Formula, Space group, Method, Result
FeNaI4, I-4, r²SCAN+U+rVV10, Néel transition temperature 9.1 K; mean-field estimate of the ordering temperature 18 K; TCW -47 K; bandwidth of the spin-wave dispersion 3.4 meV; maximum spin-wave velocity 2.9 km/s; velocity of the slowest spin waves 0.56 km/s
CoYGe2, Cmcm, r2SCAN meta-GGA, Ge 4p electron count per atom (filled states) 2.9; DOS-weighted average of E − EF over occupied Ge 4p states -3.50 eV
Pt6PdRh2, C2/m, r2SCAN meta-GGA, nearest-neighbour spacing d(Pt–Pt) 2.68 Å; NN Rh–Pt separation 2.68 Å; NN Pd–Pt separation 2.73 Å
Ni2La3, R-3c, r2SCAN meta-GGA, nearest-neighbour spacing d(Ni–Ni) 2.46 Å; NN La–Ni separation 2.86 Å